Calculated properties

Cd3HgS4 (Pm) by DFT-r2SCAN (remark: doubtful: it includes the strain energy of another functional's geometry) → excess enthalpy over a mechanical mixture of R3m CdS and R3m HgS 2.020 meV per atom